First-principles data

tetragonal NOP in I4₁/a
functional: r2SCAN
calculated energy gap: 6.1 eV

orthorhombic AgCl₄Cu₂Rb in I222
functional: HSEsol
calculated energy gap: 3.4 eV

tetragonal F₄HoNa in I4₁/a
functional: r2SCAN0
remark: 4f levels left out
calculated energy gap: 10.5 eV

cubic MnNi₃O₄ in Pm-3m
functional: r2SCAN+U
calculated energy gap: 1.6 eV

Cs4Al2O4(O2) in C2/m
functional: r2SCAN0
calculated energy gap: 4.2 eV

tetragonal ErIO in P4/ncc
functional: HSE06
remark: 4f levels left out
calculated energy gap: 4.4 eV

monoclinic O₃Rb₃Tl in C2/m
functional: HSE06
calculated energy gap: 2.7 eV

Ca4Cu3NiV4O16(OH)4 in P-1
functional: HSE06
calculated energy gap: 3.3 eV

AgScSe2 in P3m1
functional: HSE06
calculated energy gap: 2.1 eV

SrMgZn2O4 in Pmn21
functional: HSE06
calculated energy gap: 3.5 eV

monoclinic Bi₈F₆Si in C2/c
functional: HSE06
calculated energy gap: 0.5 eV

Bi2Sn3Te6 in C2/m
functional: HSE06
calculated energy gap: 0.3 eV

monoclinic NaPtSSe in C2/m
functional: TASK
calculated energy gap: 0.2 eV

MnScGaS4 in Pnma
functional: HSE06
calculated energy gap: 2.3 eV

rhombohedral CdGa₃₀P₃₀S in R3, non-spin-polarized
functional: r2SCANh
calculated energy gap: 2.3 eV

tetragonal F₄H₂KMg₂Na in P4/mmm
functional: HSE06
calculated energy gap: 6.2 eV

rhombohedral perovskite KNbO₃
functional: G0W0 with spin-orbit coupling
calculated energy gap: 3.8 eV

tetragonal NaOSbSr₂ in P4/mmm
functional: G0W0 with spin-orbit coupling
calculated energy gap: 1.4 eV

rhombohedral AlC₃NSi₃ in R3m
functional: GW (G₀W₀@r2SCAN)
calculated energy gap: 2.6 eV

cubic Fe₄HfMn in F-43m
functional: r2SCAN
calculated energy gap: 0.0 eV

rhombohedral MgSe₂Zn in R3m
functional: HSE06
calculated energy gap: 2.8 eV

orthorhombic AlBr₃Cl₂SeTeY₂ in Pcc2
functional: HSE06
calculated energy gap: 3.3 eV

orthorhombic Ba₂HgTe₃ in Pnma
functional: r2SCAN
calculated energy gap: 1.2 eV

beta-AlLiO₂
functional: DD-RSH-CAM
calculated energy gap: 9.4 eV